Simulation summary

reaction Mo(N(CH3)2)4(g) + 0.3429 CH3CH2I(g) + 4/5 H2(g) → Mo(s) + 24/7 HN(CH3)2(g) + 0.3429 CH2CHI(g) + 2/7 C2H6(g) + 4/7 HCN(g) by CCSD(T) with measured sublimation enthalpies → ΔH_rxn(298 K) -0.96 eV
reaction RuCp2(g) + 5 H2(g) → Ru(s) + 5 C2H4(g) by ωB97M(2) with measured sublimation enthalpies (remark: the same calculation in ωB97M-V missed its lab check) → ΔH_rxn(298 K) 0.80 eV
reaction Rh(hfac)(CO)2(g) + 1/2 BH3(g) → Rh(s) + 1/2 BH2OC(CF3)(CHC(CF3)(O))(g) + 1/2 Hhfac(g) + 2 CO(g), Hhfac: hexafluoroacetylacetone (enol), hfac: hexafluoroacetylacetonate by ωB97M-V with measured sublimation enthalpies (remark: this method missed its lab check) → ΔH_rxn(298 K) -0.66 eV